DFT results

crystal & space group & case & theory & result \\
\hline
InGaPSb & Cm & (010) surface, 6.3 Å film & DFT (PBEsol) & E_surf 0.56 J/m^2 \\
Mn3Ga4 & #166 & - & PET-OMat-S (machine-learned potential) & compression modulus 67 GPa \\